intermetallic RuPd2Al3 (space group P-3m1) by DFT (r2SCAN) → net spin moment 0.00 μB/atom
Mg2NCl (space group R-3m) by DFT (r2SCAN) → net spin moment 0.00 μB/atom
Mg3Cd2 (space group P4/mbm) by DFT (r2SCAN) → net spin moment 0.00 μB/atom
Al2AsHTe (space group P3m1) by DFT (PBEsol) → net spin moment 0.00 μB/atom
CuLi2BSb2 (space group P-4m2) by DFT (r2SCAN) → net spin moment 0.00 μB/atom
rhombohedral Bi2Se3 (space group R-3m) by rev-vdW-DF2 → net spin moment 0.00 μB/atom
BaSn4Te5 (space group I4/mmm) by DFT (r2SCAN) → net spin moment 0.00 μB/atom
LiGaBr4 (space group P21/c) by r²SCAN+rVV10 → net spin moment 0.00 μB/atom
Rb2Ca2W3O12 (space group P212121) by DFT (r2SCAN) → net spin moment 0.00 μB/atom
intermetallic LaRh (space group P213) by r²SCAN+rVV10 → net spin moment 0.00 μB/atom
Cs2As4O7 (space group Pmma) by r²SCAN+rVV10 → net spin moment 0.00 μB/atom
Hg4BClF3 (space group P1) by r²SCAN+rVV10 → net spin moment 0.00 μB/atom